Sr3HgO (Pm-3m), (310) surface | r²SCAN+rVV10 | specific surface energy 0.70 J/m2
ordered Ba₀.₅Ca₀.₅TiO₃ (102) (#38) | r²SCAN+rVV10 (remark: may be polar) | specific surface energy 2.80 J/m2
Ni₆O₇ (221̄) (#2) | DFT-r2SCAN | specific surface energy 1.05 J/m2
ZrTaS4 (P2/m), (001) surface | r²SCAN+rVV10 | specific surface energy 0.18 J/m2